Simulation summary

Formula, Space group, System, Method, Remark, Result
Mo3Al, "Pm-3n, cubic", "vacancy-assisted K migration, on Mo's site, paired with a vacancy of Mo", RPBE on r2SCAN geometries, the same calculation in r2SCAN missed its lab check, activation energy of diffusion at a fixed vacancy concentration 1.92 eV
α-cristobalite SiO2(101) with 4.9 single silanols per nm², -, "band of the O-H stretch of OH bonded to Si (one mode per cell) at the reacting site after the step O-HfCl3* + H → O-HfCl2* + HCl (earlier: HfCl4 binds at O-H and loses Cl as HCl), 1.6 nm² cell", DFT-PBEsol, not checked against measurements; the product may have lower forms, "infrared intensity (per cell, field normal to the surface) 49 km/mol"
N on O's site near the interface of amorphous HfO2 on amorphous InGaZn4O7, -, "2.8 Å into the amorphous HfO2 from interface 2, at a site bonded to 3 Hf + 1 Zn", HISS, one site in one model; a metastable level in HSE06; includes a wider rearrangement of the stack; the same calculation in HSE06 missed its lab check, transition level above valence band of amorphous InGaZn4O7 (+3/+2) 1.88 eV
α-Al2O3, "R-3c, rhombohedral", "Y_Al–O_i, charge +1, C1 symmetry, atom: the defect's O, with 1 O, 1 Al and 1 Y as neighbours", DFT-r2SCAN, -, "single-atom (Einstein) wavenumber (stiffest axis, with all other atoms held) 830 cm-1; single-atom (Einstein) wavenumber (middle axis, with all other atoms held) 582 cm-1; single-atom (Einstein) wavenumber (softest axis, with all other atoms held) 366 cm-1"
O(2×2)/Ru(0001) surface with hcp-site O at 1/4 ML coverage, -, "C atom (bonded to 3 H and O; one of 3 alike) of intact adsorbed Si(nPr)(OMe)3, coverage 0.57 per nm²", r2SCAN ΔSCF on r2SCAN+rVV10 geometries, not checked against measurements, "core-level C 1s binding-energy shift (relative to C bonded to 3 H and O in gaseous Si(nPr)(OMe)3, a mean over 3 such atoms, after adding the adsorbate-free surface's work function) -0.68 eV; initial-state part of the C 1s shift (relative to C bonded to 3 H and O in gaseous Si(nPr)(OMe)3, a mean over 3 such atoms, after adding the adsorbate-free surface's work function) 1.49 eV; final-state (screening) part of the C 1s shift (relative to C bonded to 3 H and O in gaseous Si(nPr)(OMe)3, a mean over 3 such atoms, after adding the adsorbate-free surface's work function) -2.17 eV"
initially clean Al(110) with 2.2 Cl atoms added per nm², -, "recoil ejection of Cl from the surface, kick along the outward normal to the Cl atom, which has 1 Cl-Al bond to the surface and is outermost, 0.90 nm² cell at 0 K, one trajectory after a recoil of 5.266 eV", r2SCAN molecular dynamics, -, magnetic moment within the Cl's atomic spheres (at 9.96 fs) 0.00 μB; magnetic moment within the Cl's atomic spheres (at 21.62 fs) 0.00 μB; magnetic moment within the Cl's atomic spheres (at 35.15 fs) 0.00 μB; magnetic moment within the Cl's atomic spheres (at 48.12 fs) 0.00 μB; magnetic moment within the Cl's atomic spheres (at 65.86 fs) 0.00 μB; magnetic moment within the Cl's atomic spheres (at 82.27 fs) 0.30 μB
zinc-blende ZnS, F-43m, "Ag on Zn's site next to a vacancy of Zn, charge -1, atom: S with 1 S at 2.15 Å and 2 Zn at 2.38 Å, 1.8 Å from the defect", r2SCAN ΔSCF, "such values missed their lab check, which had only other elements", core-level S 2p binding-energy shift (relative to the perfect crystal) 0.33 eV; initial-state part of the S 2p shift (relative to the perfect crystal) 0.43 eV; final-state (screening) part of the S 2p shift (relative to the perfect crystal) -0.10 eV
amorphous indium gallium zinc oxide with an atomic ratio of In:Ga:Zn = 3:2:1, -, "O atom (neighbours Zn at 2.08 Å (which has 4 O), In at 2.15 Å (6 O), In at 2.18 Å (6 O), In at 2.23 Å (6 O); 2.7 Å from the defect) at an O vacancy (charge +2; the missing O was bonded to 1 Ga and 3 Zn; nearest metals Zn at 2.4 Å, Zn at 2.5 Å, Zn at 2.6 Å, Ga at 2.7 Å and In at 3.1 Å), 1 eV broadening, energy scale calibrated to ZnO's measured peak", r2SCAN with half a core hole, not checked against measurements; a learned potential made the glass, peak cross-section of the O K-edge absorption (1st of 2 peaks) 1.28 Mb; peak cross-section of the O K-edge absorption (2nd of 2 peaks) 0.83 Mb